Intact adsorbed SiMe3(OH) on bare Si(100) p(2×2) surface with tilted dimers (coverage 0.85 per nm²) was studied in r2SCAN on r2SCAN+rVV10 geometries (remark: at best metastable, as a reacted form is lower), where its shift of the vacuum level by the adsorbate (relative to the adsorbate-free surface) equals -1.18 eV.
The adsorbed product of the step O-H* + Zr(NEtMe)4 → O-Zr(NEtMe)3* + HNEtMe on hydroxylated (-111) surface of monoclinic ZrO₂ with 4.5 bridging OH groups per nm² (coverage 0.75 per nm²) was studied in r2SCAN on r2SCAN+rVV10 geometries (remark: the product may have lower forms), where its shift of the vacuum level by the adsorbate (relative to the adsorbate-free surface) equals -0.31 eV.
Within r2SCAN on r2SCAN+rVV10 geometries, the adsorbed product of the step O-Zr(NEtMe)3* + H2O → O-Zr(NEtMe)2(OH)* + HNEtMe (earlier: Zr(NEtMe)4 binds at O-H and loses NEtMe as HNEtMe) on (101)-oriented α-cristobalite SiO₂ with a single-silanol surface concentration of 4.9 × 10¹⁴ cm⁻² (coverage 0.61 per nm²) (remark: the product may have lower forms) is found to have a shift of the vacuum level by the adsorbate (relative to the adsorbate-free surface) of -0.34 eV.
Within r2SCAN on r2SCAN+rVV10 geometries, the adsorbed product of the step N-WF5* + NH3 → N-WF4(NH2)* + HF (earlier: WF6 binds at N-H and loses F as HF) on β-Si₃N₄(0001) (6.0 NH₂/nm², 6.0 NH/nm²) (coverage 0.67 per nm²) (remark: the product may have lower forms) is found to have a shift of the vacuum level by the adsorbate (relative to the adsorbate-free surface) of 1.44 eV.
Intact adsorbed EtSH on bare, unpassivated (0001) surface of the α polymorph of Al₂O₃ (coverage 0.73 per nm²) was studied in r2SCAN on r2SCAN+rVV10 geometries, where its shift of the vacuum level by the adsorbate (relative to the adsorbate-free surface) equals -0.50 eV.
Within r2SCAN on r2SCAN+rVV10 geometries, intact adsorbed PhSH on (-111)-oriented monoclinic HfO₂ after surface hydroxylation (2.3 × 10¹⁴ terminal and 2.3 × 10¹⁴ bridging OH groups/cm²) (coverage 0.76 per nm²) is found to have a shift of the vacuum level by the adsorbate (relative to the adsorbate-free surface) of -0.20 eV.
Within r2SCAN on r2SCAN+rVV10 geometries, reacted SiMe3Cl (split into C3H9Si (on O) and Cl (on Zn)) on pristine surface of amorphous InGaZnO₄ (coverage 0.86 per nm²) (remark: one small patch, and a learned potential made the glass; other products may be lower) is found to have a shift of the vacuum level by the adsorbate (relative to the adsorbate-free surface) of -0.72 eV.
Within r2SCAN on r2SCAN+rVV10 geometries, reacted acetic acid (split into C2H3O2 (on Zn) and H (on O)) on hydroxylated (0001) surface of wurtzite ZnO with 5.6 bridging OH groups per nm² (coverage 0.92 per nm²) (remark: the slab has an unscreened polarization field; other products may be lower) is found to have a shift of the vacuum level by the adsorbate (relative to the adsorbate-free surface) of 0.62 eV.